| Formula | Space group | Case | Functional | Remark | Surface energy γ [J/m2] |
|---|---|---|---|---|---|
| Cu2ZnSnTe2Se2(11-1) slab | C2, no. 5 | - | r2SCAN meta-GGA | - | 0.4 |
| Hf2N(121) slab | Pnnm, no. 58 | - | r2SCAN meta-GGA | - | 2.4 |
| Ba2Ca2Bi3(100) slab | C2/m, no. 12 | - | r2SCAN+rVV10 | - | 0.5 |
| V2GeC MAX phase(20-23) slab | - | - | r2SCAN meta-GGA | - | 2.1 |
| TiW3(015) slab | Immm, no. 71 | - | r2SCAN meta-GGA | - | 3.4 |
| CaRu2O6(0001) slab | P-31m, no. 162 | - | r2SCAN meta-GGA | may be polar | 1.2 |
| Ag2Ga2TeS3(20-1) slab | C2, no. 5 | - | r2SCAN meta-GGA | - | 0.4 |
| Ba2NiSi3(11-20) slab | P-62m, no. 189 | treated as non-magnetic | r2SCAN meta-GGA | - | 0.7 |
| NiV2O6 | C2/c | (310) surface | r2SCAN+U+rVV10 | - | 0.7 |
| Cu2MnTe2(110) slab | F-43m, no. 216 | - | r2SCAN meta-GGA | - | 0.4 |
| MgZn15Si8O40(20-1) slab | P1, no. 1 | - | r2SCAN meta-GGA | - | 0.7 |
| Mg2NiGe2(10-1) slab | C2/m, no. 12 | treated as non-magnetic | r2SCAN meta-GGA | - | 1.0 |